Computed values

Compound & Space group & Method & Result \\
\hline
Nb$_{2}$Ni$_{11}$Ga$_{7}$ & P$\bar{3}$m1 & r2SCAN & shear modulus G 55 GPa; Young's modulus (Y) 150 GPa \\
Sn2PoTe & P4/mmm & r2SCAN & shear modulus G 29 GPa; Young's modulus (Y) 71 GPa \\
Lu$_{4}$Nb$_{3}$VO$_{16}$ & C2 & r2SCAN+rVV10 & shear modulus G 49.7 GPa; Young's modulus (Y) 135 GPa \\
Sr$_{2}$AuH$_{2}$I & P4mm & r2SCAN & shear modulus G 15.9 GPa; Young's modulus (Y) 40.7 GPa \\
TiMoO2(PO4)2 & P4/n & r2SCAN+rVV10 & shear modulus G 53.6 GPa; Young's modulus (Y) 122 GPa \\
GdCo$_{2}$RhB$_{2}$ & Cmmm & r2SCAN & shear modulus G 120.8 GPa \\
NaBi$_{2}$InO$_{6}$ & P3 & r2SCAN & shear modulus G 49 GPa; Young's modulus (Y) 126 GPa \\
Li4PdHg2Cd & I4/mmm & r2SCAN & shear modulus G 16 GPa; Young's modulus (Y) 42 GPa \\